First-principles data

[PBEsol on r2SCAN geometries] substitutional Hf on the Ti site in amorphous Ru50Ti50, arithmetic mean over sites (remark: not checked against measurements; a learned potential made the glass; some hops don't start from their lowest state; only 1 site gave a value; sites were chosen for an easy hop of the host's atom): binding energy to a neighboring Ti vacancy (positive = attractive) = -0.03 eV, migration barrier into a neighboring Ti vacancy = 0.49 eV
[PBEsol on r2SCAN geometries] Ir on Ti's site in amorphous Ti42C17N41, mean over sites (remark: not checked against measurements; a learned potential made the glass; only 2 sites gave a value; sites were chosen for an easy hop of the host's atom): binding energy to a neighboring Ti vacancy (positive = attractive) = -0.37 eV, activation energy offset from titanium self-diffusion by vacancy hopping (migration energy difference minus vacancy binding energy) = 0.08 eV